r²SCAN run on monoclinic Eu(OH)₂Cl (P2₁/m, No. 11) finished: NN O–H separation = 0.97 Å, NN Eu–O separation = 2.37 Å, NN H–Cl separation = 2.51 Å
r²SCAN run on tetragonal Mg₂Ta₂FeCoIr₂ (P4̄m2, No. 115) finished: reflectance at a wavelength of 450 nm = 49 %, reflectance at a wavelength of 550 nm = 48 %, reflectance at a wavelength of 633 nm = 47 %, reflectance at a wavelength of 650 nm = 46 %
r²SCAN run on monoclinic NaWO₂(PO₄) (P2₁/c, No. 14) finished: hole effective mass at 6 degrees from the crystallographic a direction = 7.8 m0, hole effective mass along the b axis = 12 m0, hole effective mass at 6° from the c* axis = 39 m0
r²SCAN run on rhombohedral PdZr₃S₆ (R3̄, No. 148) finished: plasma energy ħω_p = 0.97 eV, root mean square (RMS) electron velocity on the Fermi surface = 2.60 ×10⁵ m/s, product of resistivity and mean free path = 145 ×10⁻¹⁶ Ω m², minimum unscreened plasma frequency = 0.85 eV, ωp,max = 1.17 eV, electrical resistivity times electron mean free path (ρ·λ) for transport along the best axis = 103 ×10⁻¹⁶ Ω m²
r²SCAN+U run on U2O2Cl5 (Cmmm) finished: electron occupation of the 3p subshell per chlorine atom = 5.3, centre of gravity of the occupied Cl 3p states with respect to the top of the valence band = -2.91 eV
r²SCAN+rVV10 run on monoclinic KSbS₂ (C2/c, No. 15) finished: average QTAIM atomic volume of K = 21.1 Å^3, average QTAIM atomic volume of Sb = 27.2 Å^3, average QTAIM atomic volume of S = 33.1 Å^3
r²SCAN run on HfNbAs (Pnma) finished: plasma energy ħω_p = 3.27 eV, root mean square (RMS) electron velocity on the Fermi surface = 3.91 ×10⁵ m/s, product of resistivity and mean free path = 19.8 ×10⁻¹⁶ Ω m², minimum unscreened plasma frequency = 2.78 eV, ωp,max = 3.55 eV, electrical resistivity times electron mean free path (ρ·λ) for transport along the best axis = 17.0 ×10⁻¹⁶ Ω m²
r²SCAN+rVV10 run on rhombohedral C₁₂H₂₅Cl₃CuN₄ (R3, No. 146) finished: magnitude of the Cl quadrupole coupling constant = 19.1 MHz, highest ν_NQR(Cl) = 9.63 MHz